DFT results

Task: estimate the r2SCAN+rVV10 result for Cs2InBi2 in C2/m.
Answer: minimum In–Bi interatomic distance 3.00 Å and minimum Cs–Bi interatomic distance 3.66 Å

Q: What does r2SCAN give for Sn5Nb6La in R-3m?
A: The Nb–Nb nearest-neighbor distance is 2.81 Å, the minimum Nb–Sn interatomic distance is 2.90 Å, the Sn–Sn nearest-neighbor distance is 3.02 Å and the minimum La–Sn interatomic distance is 3.07 Å.

Task: estimate the r2SCAN+rVV10 result for Cr3MnTe8 in R-3m.
Answer: minimum Mn–Te interatomic distance 2.69 Å and minimum Cr–Te interatomic distance 2.70 Å

Task: estimate the r2SCAN result for AlMg3Ca2 in R-3m.
Answer: Mg–Mg nearest-neighbor distance 3.02 Å, minimum Mg–Al interatomic distance 3.03 Å and minimum Ca–Mg interatomic distance 3.53 Å